At the PBE level, the β-FeB(010) surface (Pnma) (4.4 Å thin film) shows a net spin moment of 0.79 μB/atom.